Computed values

## barium telluride (BaTe3) (No. 113), (1 0 0) facet, slab thickness = 15.8 Å
DFT-PBEsol results
surface energy: 0.29 J/m²